{"compound": "interstitial O in amorphous In-Ga-Zn-O with an In:Ga:Zn atomic ratio of 3:2:1", "system": "at a site where it rests at charge 0 as a peroxide ion, with O bonded to Ga at 1.89 Å, Ga at 2.06 Å, and O bonded to Ga at 2.08 Å, In at 2.15 Å, In at 2.34 Å", "method": "DFT (r2SCAN)", "remark": "a learned potential made the glass; not checked against measurements, and a related check on crystals missed; a single hole may be bound too weakly; one site in one model", "effective correlation energy U [eV]": 0.06}
{"compound": "one N atom replacing one O atom in amorphous In-Ga-Zn oxide (In:Ga:Zn atomic ratio 4:1:1)", "system": "O site coordinated by one Ga (1.98 Å), one Zn (2.05 Å) and two In (2.11, 2.21 Å) in the pristine host", "method": "DD-PBE0", "remark": "a learned potential made the glass; not checked against measurements, and a related check on crystals missed; a single hole may be bound too weakly; one site in one model; may include the glass's own relaxation; includes a lasting rearrangement of the glass", "effective correlation energy U [eV]": -0.93}
{"compound": "O interstitial in amorphous In-Zn-O (In:Zn = 5:1)", "system": "site that forms a peroxide in charge state 0, with one O bonded to In at 2.11 and 2.27 Å and the other to Zn at 2.15 Å and In at 2.23 and 2.23 Å", "method": "DFT (r2SCAN)", "remark": "a learned potential made the glass; not checked against measurements, and a related check on crystals missed; a single hole may be bound too weakly; one site in one model", "effective correlation energy U [eV]": -0.27}
{"compound": "one N atom replacing one O atom in amorphous In-Ga-Zn oxide (In:Ga:Zn atomic ratio 10:1:1)", "system": "avg. over sites", "method": "DFT (r2SCAN)", "remark": "a learned potential made the glass; not checked against measurements, and a related check on crystals missed; a single hole may be bound too weakly", "effective correlation energy U [eV]": 0.29}
{"compound": "one N atom replacing one O atom in amorphous In-Ga-Zn oxide (In:Ga:Zn atomic ratio 3:1:1)", "system": "O site originally coordinated by four In atoms at 2.12, 2.24, 2.34 and 2.37 Å", "method": "DFT (r2SCAN)", "remark": "a learned potential made the glass; not checked against measurements, and a related check on crystals missed; a single hole may be bound too weakly; one site in one model; includes a lasting rearrangement of the glass", "effective correlation energy U [eV]": -0.38}
{"compound": "interstitial O2 in an amorphous In–Ga–Zn oxide with atomic ratio In:Ga:Zn = 5:1:6", "system": "at a site beside a void where it rests at charge 0 as a triplet O2 molecule, with O bonded to Zn at 2.33 Å, and O bonded to In at 2.56 Å", "method": "DFT (r2SCAN)", "remark": "a learned potential made the glass; not checked against measurements, and a related check on crystals missed; one site in one model; includes a lasting rearrangement of the glass", "effective correlation energy U [eV]": 0.42}
{"compound": "H interstitial near the amorphous Al2O3/amorphous InGa3Zn2O8 interface", "system": "host a-Al2O3, depth from interface 1: 2.6 Å, bonded neighbors: 1 O at q = +1, 1 Al at q = -1", "method": "DFT (r2SCAN)", "remark": "one site in one model; the same calculation in HSE06 missed its lab check", "effective correlation energy U (charge 0) [eV]": -3.22}
{"compound": "near-interface H interstitial in GeO2/Ge(001)", "system": "Δz = 6.3 Å into Ge from interface 1, 2 Ge bonded in the +1 state, 1 Ge in the -1 state", "method": "TASK", "remark": "one site in one model; its depth differs with its charge; the same calculation in HSE06 missed its lab check", "effective correlation energy U (charge 0) [eV]": -0.48}
{"compound": "amorphous InGaZnO4 containing an O_i defect", "system": "site with a peroxo group for q = 0, binding Ga (1.91 Å) and In (2.13 Å) through one O, and two In (2.19, 2.33 Å) through the other", "method": "hybrid DFT (HSE06)", "remark": "a learned potential made the glass; not checked against measurements, and a related check on crystals missed; a single hole may be bound too weakly; one site in one model; includes a lasting rearrangement of the glass", "effective correlation energy U [eV]": -0.63}
{"compound": "Si on C's site near the interface of SiO2 on 4H-SiC(11-20)", "system": "0.3 Å into the 4H-SiC from interface 2, at a site bonded to 1 O + 3 Si", "method": "hybrid DFT (HSE06)", "remark": "one site in one model; includes a wider rearrangement of the stack; its depth differs with its charge; this method missed its lab check", "effective correlation energy U (charge +1) [eV]": 0.13, "effective correlation energy U (charge 0) [eV]": 2.68, "effective correlation energy U (charge -1) [eV]": -1.15}
{"compound": "substitutional nitrogen impurity (N_O) in an amorphous oxide of In and Zn in the atomic ratio 2:1", "system": "4-fold O site, pre-defect distances 1.94/2.03 Å to Zn and 2.19/2.20 Å to In", "method": "hybrid DFT (HSE06)", "remark": "a learned potential made the glass; not checked against measurements, and a related check on crystals missed; a single hole may be bound too weakly; one site in one model", "effective correlation energy U [eV]": -0.15}
{"compound": "H interstitial near the amorphous Al2O3/bixbyite In2O3(001) interface", "system": "7.3 Å into the bixbyite In2O3 from interface 1, bonded to 1 O at charge +1, bonded to 2 In at charge -1", "method": "HISS", "remark": "one site in one model; its depth differs with its charge; the same calculation in HSE06 missed its lab check", "effective correlation energy U (charge 0) [eV]": -3.24}
{"compound": "O vacancy near the interface of orthorhombic Hf0.5Zr0.5O2(100) on amorphous SiO2", "system": "site bonded to 2 Hf and 1 Zr, 3.0 Å on the orthorhombic Hf0.5Zr0.5O2 side of interface 2", "method": "HISS", "remark": "one site in one model; not converged with the cell's size; the same calculation in HSE06 missed its lab check", "effective correlation energy U (charge +1) [eV]": 0.43}
{"compound": "defect of charge +2 consisting of holes self-trapped as a peroxide in an amorphous oxide of indium, gallium and zinc in the atomic ratio 1:4:1", "system": "located within a few Å of an O atom contributing to the VBM, whose bonds were originally 1.90 Å to Ga and 1.91 and 1.98 Å to Zn", "method": "DFT (r2SCAN)", "remark": "a learned potential made the glass; not checked against measurements, and a related check on crystals missed; a single hole may be bound too weakly; one site in one model; includes a lasting rearrangement of the glass; the holes would rather be in the valence band", "effective correlation energy U [eV]": 0.16}
{"compound": "DB_N (Si–N–Si site) in the vicinity of the SiO2-on-Si3N4 interface", "system": "z = 6.0 Å into amorphous Si3N4, with z = 0 at interface 2", "method": "TASK", "remark": "one site in one model; the same calculation in HSE06 missed its lab check", "effective correlation energy U (charge 0) [eV]": 1.52}
{"compound": "interstitial O in amorphous In-Ga-Zn-O with an In:Ga:Zn atomic ratio of 2:3:1", "system": "site of a peroxide dumbbell at defect charge 0, one O lying 1.97 Å from Ga and 2.33 and 2.58 Å from two In, its partner 2.29 and 2.43 Å from two In", "method": "hybrid DFT (HSE06)", "remark": "a learned potential made the glass; not checked against measurements, and a related check on crystals missed; a single hole may be bound too weakly; one site in one model", "effective correlation energy U [eV]": -0.53}
{"compound": "an interstitial O2 molecule in amorphous In-Ga oxide (In:Ga = 2:1)", "system": "at a site beside a void where it rests at charge 0 as a triplet O2 molecule, with O bonded to In at 2.62 Å, and O bonded to no metal", "method": "DFT (r2SCAN)", "remark": "a learned potential made the glass; not checked against measurements, and a related check on crystals missed; one site in one model", "effective correlation energy U [eV]": 0.32}
{"compound": "interstitial O in amorphous In-Ga-Zn-O with an In:Ga:Zn atomic ratio of 2:1:2", "system": "at a site where it rests at charge 0 as a peroxide ion, with O bonded to Ga at 1.93 Å, In at 2.32 Å, In at 2.50 Å, and O bonded to Ga at 1.99 Å, Zn at 2.05 Å", "method": "HISS", "remark": "a learned potential made the glass; not checked against measurements, and a related check on crystals missed; a single hole may be bound too weakly; one site in one model; includes a lasting rearrangement of the glass", "effective correlation energy U [eV]": -0.99}
{"compound": "H_i at the Si3N4/GaN interface for both polarities of GaN", "system": "0.0 Å into the amorphous Si3N4 from interface 2, the N face, (000-1), of GaN against Si3N4, bonded to 1 N at charge +1, bonded to 1 N at charge -1", "method": "TASK", "remark": "one site in one model; the defect moves or rebonds away from this site; the H stays a proton, with its electrons on the stack's own atoms; the same calculation in HSE06 missed its lab check", "effective correlation energy U (charge 0) [eV]": -2.56}
{"compound": "O interstitial in amorphous In-Zn-O (In:Zn = 1:1)", "system": "at a site where it rests at charge 0 as a peroxide ion, with O bonded to Zn at 1.97 Å, In at 2.33 Å, In at 2.40 Å, and O bonded to In at 2.17 Å, Zn at 2.35 Å, In at 2.38 Å", "method": "HSE06 (relaxed in HSE06)", "remark": "a learned potential made the glass; not checked against measurements, and a related check on crystals missed; one site in one model", "effective correlation energy U [eV]": -0.67}
{"compound": "O vacancy near the amorphous HfO2/amorphous Al2O3 interface", "system": "interface 2, depth 4.2 Å into a-Al2O3, 3 aluminum neighbors", "method": "TASK", "remark": "one site in one model; a nearby site is lower; a lower state of another sort isn't counted; a lower structure may be missing; the same calculation in HSE06 missed its lab check", "effective correlation energy U (charge +1) [eV]": -0.84}
{"compound": "near-interface Ge dangling bond with two Si and one Ge back-bonds at SiO2 on strain-relaxed Si0.5Ge0.5(001)", "system": "distance from interface 2 into the Si0.5Ge0.5: 0.5 Å", "method": "TASK", "remark": "one site in one model; the same calculation in HSE06 failed its lab check on Si and SiC", "effective correlation energy U (charge 0) [eV]": 0.84}
{"compound": "one N atom replacing one O atom in amorphous In-Ga-Zn oxide (In:Ga:Zn atomic ratio 1:1:4)", "system": "O site originally coordinated by four Zn atoms at 1.99, 2.03, 2.04 and 2.09 Å", "method": "HSE06 (relaxed in HSE06)", "remark": "a learned potential made the glass; not checked against measurements, and a related check on crystals missed; one site in one model", "effective correlation energy U [eV]": -0.17}
{"compound": "one N atom replacing one O atom in amorphous In-Ga-Zn oxide (In:Ga:Zn atomic ratio 4:2:3)", "system": "oxygen position formerly bound to one zinc (1.90 Å) and two indium atoms (2.05, 2.19 Å)", "method": "hybrid DFT (HSE06)", "remark": "a learned potential made the glass; not checked against measurements, and a related check on crystals missed; a single hole may be bound too weakly; one site in one model; may include the glass's own relaxation", "effective correlation energy U [eV]": -0.23}